Within rev-vdW-DF2, the elementary step CH3CH(CH3)OH(ads) → CH3CH(CH3)O(ads) + H(ads) on Mo(110) at a toluene precoverage of 1.1 nm⁻² (1.75 nm² cell) is found to have an oxygen-hydrogen distance in the activated complex (bond being broken) of 1.18 Å, a magnitude of the TS imaginary frequency with the slab atoms held fixed of 1052 cm^-1, a net Bader charge of the adsorbate at the transition state of -0.39 e and a zero-point energy contribution to the forward activation barrier of -0.17 eV.